Crystal; Symmetry; Case; Method; Remark; Result
L12 TaCo₃; -; Mg_Ta defect, substituted fraction x = 1/8; hybrid DFT (HSE06); -; electronic density of states near the Fermi level (within about 0.4 eV) 0.283 states/eV per atom
TiSnS3Se; Imm2; As substituting for Se, 1 in 6; HISS; -; electronic density of states near the Fermi level (within about 0.4 eV) 0.126 states/eV per atom
CaMg2LaAg4; R-3m; neutral Ag vacancy (14-fold site), 32-atom cell; DFT (PBEsol); -; electronic density of states near the Fermi level (within about 0.4 eV) 0.579 states/eV per atom
Sn₂GeSi₉; No. 156; -; mBEEF; -; electronic density of states near the Fermi level (within about 0.4 eV) 0.073 states/eV per atom
SrCa2YSe4; P2/m; neutral Ca-on-Se antisite (next to 3 Ca, 2 Sr and 1 Y), 32-atom cell; AM05; -; electronic density of states near the Fermi level (within about 0.4 eV) 0.417 states/eV per atom
Y₅Co₂Si; No. 69; Zn_Co defect (site 1 of 2), substituted fraction x = 1/8; hybrid DFT (HSE06); -; electronic density of states near the Fermi level (within about 0.4 eV) 0.653 states/eV per atom
Ba2Ag3ZnAl4; P-4m2; neutral Ba interstitial, 30-atom cell; HSE12s; -; electronic density of states near the Fermi level (within about 0.4 eV) 0.436 states/eV per atom
U₂O₂Te; No. 139; V_U[0] defect, supercell of 25 atoms; DFT (PBEsol); doubtful; "electronic density of states near the Fermi level (within about 0.4 eV) 1.742 states/eV per atom; spin polarization ratio near the Fermi energy 92.93 %"
ScZrIrAg; F-43m; neutral Zr vacancy, 32-atom cell; r²SCAN+SOC; -; electronic density of states near the Fermi level (within about 0.4 eV) 0.669 states/eV per atom
RaWF₆; No. 166; Fᵢ[0] defect, supercell of 24 atoms; DFT (PBEsol); doubtful: it relaxed to a cell whose proportions differ from the given one's by over 8%; electronic density of states near the Fermi level (within about 0.4 eV) 0.885 states/eV per atom
Y₄AsSe₃; No. 221; P_Se defect, substituted fraction x = 1/12; DFT (r2SCAN); -; electronic density of states near the Fermi level (within about 0.4 eV) 0.407 states/eV per atom
Ag₃Zn₃In; No. 176; V_Ag[0] defect, supercell of 28 atoms; HISS; -; electronic density of states near the Fermi level (within about 0.4 eV) 0.226 states/eV per atom
SnSi₃; No. 156; Al_Sn defect (site 2 of 2), substituted fraction x = 1/8; AM05; -; electronic density of states near the Fermi level (within about 0.4 eV) 0.107 states/eV per atom
Y5Si3; Fmmm; -; DFT (PBEsol); -; electronic density of states near the Fermi level (within about 0.4 eV) 1.094 states/eV per atom
GdCu2O4; I41/a; neutral H interstitial, 28-atom cell; DFT (r2SCAN); -; "electronic density of states near the Fermi level (within about 0.4 eV) 0.181 states/eV per atom; spin polarization ratio near the Fermi energy 88.45 %; net spin magnetisation per cell 33 μB; maximum local spin moment 6.949 μB"
Ba₂Pd₆GeAs; No. 166; As_Pd[0] defect, supercell of 30 atoms; hybrid DFT (HSE06); -; electronic density of states near the Fermi level (within about 0.4 eV) 0.305 states/eV per atom